DFT results

InGaNAs (space group R3m), (11-20) surface, 9.3 Å film; TM; ionization energy: 4.67 eV
SrAl2Ge2O8 (space group P-3), (10-11) surface, 11.9 Å film; sX-LDA; ionization energy: 7.19 eV
Ge2SeTe (space group Pmc2_1), sheet, 2 ML; rev-vdW-DF2 (remark: doubtful: the cells may differ in a second way, such as a distortion that only some of them made, so their differences needn't come from the stated change); ionization energy: 4.54 eV
(010) Pb4S4SeSn surface (space group Cm), 6.3 Å thick; HSE06 hybrid DFT; ionization energy: 4.45 eV
Ca2Ti3O8 (space group C2/m), (110) surface, 5.2 Å film; HISS; ionization energy: 8.33 eV
(11-20) zinc(II) oxide surface (space group R3m), 8.1 Å thick; DFT (PBEsol); ionization energy: 6.05 eV [observed: ZnO (P63mc): ionisation energy = 7.92 eV]
(110) Cl6Cs2InK surface (space group Fm-3m), 15.4 Å thick; PBEsol+D3(BJ); ionization energy: 6.38 eV
(010) AgBaSbSe3 surface (space group P2_1/m), 8.5 Å thick; HSE06 hybrid DFT; ionization energy: 4.79 eV
Sn2HfF8, Pb substituting for Sn in a sheet, 1 in 8; r2SCAN meta-GGA (remark: doubtful); ionization energy: 6.56 eV
O3SrTc, (110) film, ca. 10 Å thick, in the ordered crystal's own setting, outermost O sites occupied by S; r2SCAN meta-GGA; ionization energy: 4.53 eV
(010) AgCs2NbS4 surface (space group Fddd), 7.0 Å thick; DFT-LDA; ionization energy: 4.65 eV
(100) Al3As3In2P2 surface (space group Imm2), 8.1 Å thick; DFT (PBEsol); ionization energy: 5.15 eV
FeF2 (space group C2/m), (110) surface, 12.0 Å film; HSE06 hybrid DFT (remark: not the ground state); ionization energy: 5.29 eV
(10-11) Al2Cs2O7Sb2 surface (space group P-3m1), 8.7 Å thick; rSCAN; ionization energy: 4.58 eV
(100) InSe3Y surface (space group P2_1/m), 13.9 Å thick; r2SCAN meta-GGA; ionization energy: 5.86 eV
(100) AsO8VY2 surface (space group I-4m2), 7.1 Å thick; vdW-DF-cx; ionization energy: 7.44 eV
Zn2SiO4 (space group I-42m), (100) surface, 4.7 Å film; DFT (PBEsol); ionization energy: 7.65 eV
(11-20) BiInSe2 surface (space group R3m), 6.3 Å thick; HLE17; ionization energy: 5.55 eV
La2LuScO6 (space group P-6m2), (11-20) surface, 7.5 Å film; r2SCAN meta-GGA; ionization energy: 4.69 eV
Cs3H2F (space group Immm), (001) surface, 13.0 Å film; DFT-LDA; ionization energy: 3.15 eV
(100) Cs2Se4TlV surface (space group I-42m), 12.7 Å thick; r2SCAN+D3(BJ); ionization energy: 5.44 eV
(11-20) AlAs3GaIn surface (space group P3m1), 4.1 Å thick; PBEsol+D3(BJ); ionization energy: 5.29 eV
(100) Cd3Mg2Se2Te3 surface (space group I-4m2), 6.7 Å thick; r2SCAN+D4; ionization energy: 5.75 eV
Cl3HMn, indium atom occupying a manganese lattice site (In(Mn)) in a sheet, on 1 of 6 sublattice sites; DFT (PBEsol) (remark: not the ground state); ionization energy: 5.27 eV